Computed values

Ru(0001) with one hcp-bound O atom per four top-layer Ru atoms (2×2 periodicity), surface Ru atom (bonded to 9 Ru, and to O of the adsorbate; 1.2 Å below the adsorbate-free surface's top heavy atom; one of 2 alike) beside intact adsorbed Hf(OMe)4, surface concentration Γ = 0.99 nm⁻² by RPBE ΔSCF on r2SCAN+rVV10 geometries (remark: its lab check passed, but had no case like this) => binding energy of the Ru 3d5/2 photoemission line (zero at the Fermi level, calibrated using one measured line) 279.79 eV, Ru 3d5/2 CLS relative to the substrate component -0.21 eV
OH-terminated α-Al2O3(0001) with 15.3 bridging OH nm⁻², band of the O-H stretch of OH bonded to two Al (the higher in wavenumber of 2 such; 3 modes per cell) at the reacting site before the step O-H* + SiMe3(NMe2) → O-SiMe3* + HNMe2, supercell cross-section 1.4 nm² by DFT-PBEsol (remark: such values missed their lab check in r2SCAN+rVV10) => mean harmonic wavenumber weighted by IR intensity 3757 cm^-1
diamond cubic Si, hydrogen–palladium complex (H_i–Pd_Si), spin state with total moment 1 μB for defect charge 0 and 0 μB for defect charge -1 by hybrid DFT (HSE06) (remark: the spin is unsure; one vibration describes it poorly; such barriers missed their lab check, and real ones can be far lower) => Eb,n (classical, CC diagram, q = 0 before capture) 0.23 eV, Marcus activation energy for electron capture by the defect in charge state 0 0.03 eV
β-Ga2O3 (space group C2/m) doped with 3.2×10²¹ cm⁻³ Cl (5.56% substitution on the O sublattice), periodic array of neutral dopants, site beside 3 Ga (1 of them tetrahedral), at the undoped r2SCAN lattice, no spin-orbit coupling by DFT (r2SCAN) (remark: not checked against measurements) => cell volume times rms matrix element of the dopant potential between conduction states separated by 0.87 Å⁻¹ and lying 1.74 eV from the band edge 25 eV Å³
gaseous SH(OEt), name: ethoxohydridosulfur by binary-encounter-Bethe (BEB) theory on Hartree-Fock orbitals with an ωB97M-V threshold (remark: not checked against measurements) => ⟨σ_ion v⟩ for Maxwellian electrons at kT_e = 2 eV 2.5e-16 m³/s, ⟨σ_ion v⟩ for Maxwellian electrons at kT_e = 3 eV 2e-15 m³/s, ⟨σ_ion v⟩ for Maxwellian electrons at kT_e = 5 eV 1.3e-14 m³/s, ⟨σ_ion v⟩ for Maxwellian electrons at kT_e = 10 eV 6.8e-14 m³/s
NH3 adsorbed on Mo(111) by optB88-vdW//rev-vdW-DF2 (remark: the same calculation in rev-vdW-DF2 missed its lab check on binding energies) => harmonic Gibbs free energy of adsorption at 10 Pa and 200 °C 0.00 eV, harmonic Gibbs free energy of adsorption at 10 Pa and 300 °C 0.21 eV, harmonic Gibbs free energy of adsorption at 10 Pa and 400 °C 0.42 eV
wurtzite AlN (P63mc, no. 186), vacancy–zinc complex (V_N–Zn_Al), lowest-energy structure taken separately for each charge by DD-r2SCAN (remark: not checked against measurements) => minimum principal component of the elastic dipole tensor for q = 0 (positive = expansive) 0.1 eV, intermediate eigenvalue of the elastic dipole tensor in charge state 0 (positive for lattice expansion) 1.6 eV, P1 in the 0 charge state (elastic dipole principal values ordered P1 ≥ P2 ≥ P3, positive for dilatation of the crystal) 2.3 eV
N vacancy in the near-interface region of Si3N4 on polar-face GaN, interface 2, GaN (000-1) (N face)/amorphous Si3N4, d = 4.0 Å into the Si3N4, site bonded to 3 Si atoms by hybrid DFT (HSE06) (remark: one site in one model; a metastable level; the defect moves or rebonds away from this site; this method missed its lab check; includes rebonding) => Franck–Condon (vertical) charge transition level, 0 → -1, above the GaN valence band edge 4.10 eV, reorganization energy in the final charge state, q = 0 → -1 1.50 eV, Franck–Condon (vertical) charge transition level, -1 → 0, above the GaN valence band edge 0.98 eV, reorganization energy in the final charge state, q = -1 → 0 1.62 eV, ΔQ (0/-1) 8.1 amu^½ Å
gaseous GeMe2Cl2, name: dichlorodimethylgermane by ωB97M-V//ωB97X-D3(BJ) => Ge 4p weight in the excess-electron MO of the relaxed anion 35 %, Cl 3p weight in the excess-electron MO of the relaxed anion 28 %, Ge 4s weight in the excess-electron MO of the relaxed anion 21 %, C 2p weight in the excess-electron MO of the relaxed anion 7 %, RMS radius of the excess-electron orbital in the relaxed anion 2.1 Å
gas-phase dissociative ionization e⁻ + ScCl3(OMe2) → ScCl2(OMe2) + Cl⁺ + 2 e⁻ by r2SCAN-D4//ωB97X-D3(BJ) (remark: not checked against measurements) => thermochemical reaction threshold ΔE(0 K) 18.31 eV
SrPdIn2 (Cmcm), r2SCAN structure, axes a < c < b by HSE06 + Boltzmann transport with a constant mean free path (remark: the same calculation in r2SCAN missed its lab check) => Hall carrier concentration nH at 295 K (from the magnitude of the mean RH) 4.97 ×10²² cm⁻³, μ_Hall/ℓ (T = 295 K, MFP ℓ in nm) 0.678 cm²/Vs
TiAlN2 (I41/amd, no. 141), F at a vacancy trap on the Ti sublattice, F next to 2 Ti and 5 N and 1 Al, one Al atom moved from its own site to a site of Ti, including the vacancy's formation, F taken from HF with release of H2, removed Ti referred to the pure element by DFT (r2SCAN) (remark: not checked against measurements) => solution energy E_sol excluding zero-point energy 5.41 eV, ZPE-corrected solution energy 5.37 eV
amorphous multicomponent oxide with In, Ga and Zn cations in a mole ratio of 1:2:1, O atom (neighbours Ga at 1.86 Å (which has 4 O), In at 2.13 Å (5 O), In at 2.23 Å (5 O), In at 2.31 Å (6 O); 2.62 Å from the defect) at an O vacancy (charge +2; the missing O was bonded to 1 In and 2 Ga; nearest metals Ga at 2.0 Å, In at 2.4 Å, Ga at 2.6 Å, Zn at 2.6 Å and In at 3.2 Å), 1 eV broadening, energies calibrated against the measured ZnO peak by LAK with a full core hole on r2SCAN geometries (remark: not checked against measurements; a learned potential made the glass; includes a lasting rearrangement of the glass) => O K-edge XAS peak cross-section (1st of 2 peaks) 0.95 Mb, O K-edge XANES peak height (absolute cross section, 2nd of 2 peaks) 0.84 Mb
gaseous CoI⁻, quartet, anion of: cobalt monoiodide by ωB97X-D3(BJ) (remark: a ground state's spin is unsure) => Co–I separation 2.568 Å
amorphous HfO2 with 6.7 OH per nm², reaction [C4H9O3P]H* + MoO2Cl2 → [C4H9O3P]MoO2Cl* + HCl at a full inhibitor layer of butylphosphonic acid (bound by BuPO3H2 + OH* → PC4H10O3* + H2O; 3.3 per nm²), 1.19 nm² cell by r2SCAN+rVV10 (remark: not checked against measurements; one patch of a glass that a learned potential made) => reaction energy with the products still adsorbed, referenced to the separated reactants -0.32 eV
an extra Na atom in amorphous Si2N2O, Fermi level at mid-gap by DFT (r2SCAN) (remark: not checked against measurements; a learned potential made the glass; the guest binds to a flaw of the glass in some cells) => most stable charge state 1 e
a-SiO2 with a surface OH coverage of 4.1 per nm², reaction O-H* + HfCp(NMe2)3 → O-Hf(C5H5)(NMe2)2* + HNMe2 (HfCp(NMe2)3 = (cyclopentadienyl)tris(dimethylamido)hafnium) at a full inhibitor layer of 1,3-dimethylimidazol-2-ylidene (bound by IMe + H* → C5H9N2*; 0.7 per nm²), 1.45 nm² surface unit cell, gas-phase pressure of 10 Pa by transition-state theory on optB88-vdW//r2SCAN+rVV10 (remark: not checked against measurements; an unconfirmed saddle; one patch of a glass that a learned potential made; the slab has a lower form; with estimated vibrations) => log10 of the rate constant of the reverse reaction in s⁻¹ at 250 °C 5.4, log10 of the reaction probability at 250 °C 0.0
gaseous WF2Cl3, name: trichlorodifluorotungsten by ωB97X-D3(BJ) => largest Cl–W–F bond angle 112 °, angle F-W-F 136 °
an isolated pair of neutral He and Lu atoms, lowest electronic state found, classical scattering by the repulsive part of the potential, by centre-of-mass energy by scalar-relativistic MP2 (remark: not checked against measurements; less sure, as one determinant describes the pair poorly) => MTCS at 100 eV 1.70 Å², MTCS at 300 eV 0.875 Å², MTCS at 1000 eV 0.377 Å², MTCS at 3000 eV 0.153 Å²
t-phase ZrO2 (space group P42/nmc) with 18.8 cation% Si, relaxed lattice parameters and positions (zero stress), one Zr26Si6O64 SQS, no configurational averaging by DFT-PBEsol (remark: the same calculation in r2SCAN+rVV10 missed its lab check; the tetragonal cell is distorted, and is tetragonal only on average) => ⟨ε^S⟩, static relative permittivity 28.1, lowest principal clamped static permittivity ε^S 20.5, intermediate principal component of the static permittivity tensor (clamped) 25.1, largest principal static εr at constant strain 38.6
SnNb3S6 (P6322, no. 182), crystal structure from r2SCAN by DFT-PBEsol => average Fermi velocity 3.71 ×10⁵ m/s
amorphous InZnO_x (In/Zn = 1/3), O atom (of a hydroxyl; neighbours Zn at 1.98 Å (which has 4 O), Zn at 2.09 Å (4 O), Zn at 2.13 Å (5 O); H at 1.026 Å; 1.03 Å from the defect) at interstitial H (charge +1; as a hydroxyl; nearest metals Zn at 2.3 Å, Zn at 2.3 Å, Zn at 2.5 Å, Zn at 2.5 Å and In at 2.6 Å), 1 eV broadening, energies calibrated against the measured ZnO peak by r2SCAN with half a core hole (remark: such values missed their lab check; a learned potential made the glass) => leading-edge position of the O K-edge XAS at σ_abs = 0.25 Mb 533.58 eV, absorption-weighted mean photon energy ⟨E⟩ at the O K edge from 528 to 548 eV 539.98 eV, E_peak (O K-edge XAS, peak 1 of 2) 540.6 eV, O K-edge photoabsorption peak location (no. 2 of 2) 545.9 eV
rearranged, initially bare β-Ga2O3(010) with 2.9 O/nm² each replaced by 2 Cl, 1.37 nm^2 surface supercell by r2SCAN+rVV10 (remark: a rebuilt layer, which a real surface needn't reach) => mean net atomic charge (Bader) before modification, surface Ga that gains 1 added Cl neighbours 1.94 e, avg. Bader partial charge, surface Ga carrying 1 added Cl, after modification 1.93 e, pre-modification average Ga–O back-bond distance (bonds that remain unbroken) at surface Ga sites that bind 1 added Cl 1.938 Å, average backbond length to O after the modification for surface Ga bound to 1 of the added Cl (intact backbonds only) 1.925 Å
amorphous InGaZnO4, O atom (bonded to 2 In and 2 Zn; 3.87 Å from the defect) at an O vacancy holding one H (charge -1; as H on metal; the missing O was bonded to 1 In, 1 Ga and 1 Zn; nearest metals In at 1.9 Å, Ga at 2.1 Å, Zn at 2.1 Å, Ga at 2.8 Å and Ga at 3.2 Å) by DFT (r2SCAN) (remark: not checked against measurements; a learned potential made the glass; it may ionize in a larger cell; metals trap two of the electrons, and in HSE06 such forms are almost never as stable as charge +1; without the cell's charged background, about 0.2 eV higher per unit of positive charge; with the core hole its sign may differ) => initial-state contribution to the O 1s binding energy shift from the average over O atoms in the defect-free film 0.01 eV, O 1s binding energy shift in the initial-state approximation, relative to the same atom without the defect -0.14 eV